Computed values

| compound | case | theory | remark | result |
|---|---|---|---|---|
| Si(110), with one H on each top Si atom | etch step (*Si)(*SiH)2SiH + CF2(g) → (*Si)(*SiH)SiH-CF2-*SiH (CF2 inserting into the Si-Si chain bond), 1.25 nm² cell | HSE06-D3(BJ)//r2SCAN+rVV10 with a ωB97M-V cluster correction | r2SCAN+rVV10 missed its lab check on barriers | activation barrier (from the adsorbed state) 0.81 eV; transition-state energy (relative to the separated reactants) 0.67 eV; reverse barrier 2.14 eV; overall barrier (largest rise from any state to a later one) 0.81 eV |
| α-cristobalite SiO2(101) with 4.9 single silanols per nm² | etch step (*O)3SiF + HF(g) + H2O(g) → (*O)2SiF2 + *OH + H2O(g) (HF breaking the Si-O back bond, with H2O as the proton's relay), 1.63 nm² cell | RPBE//r2SCAN+rVV10 | r2SCAN+rVV10 missed its lab check on barriers; a lower path may exist | activation barrier (from the adsorbed state) 1.84 eV; transition-state energy (relative to the separated reactants) 1.08 eV; reverse barrier (from the adsorbed products) 0.77 eV |